Computed values

Compound; System; Functional; Remark; Segregation energy from a substitutional site in bulk NiAl (negative if bound) [eV]
Ru on the Ni site at the coincidence interface between NiAl(110) and Ta-terminated TaN(0001) in the WC structure; solute replacing the most compressed Ni atom, one per 1.51 nm², 13:20 surface-cell coincidence, 16.1° rotation, strain on TaN 1.5% and -0.6%; r²SCAN; "not checked against measurements; an idealized interface, with no sites tried inside the TaN"; 0.02
W on the Al sublattice at the Σ7 (321)[-111] symmetric tilt GB of CsCl-ordered NiAl; Al substitutional site, 2.1 Å off the boundary plane, 1 solute/0.92 nm²; r²SCAN; not checked against measurements; -0.11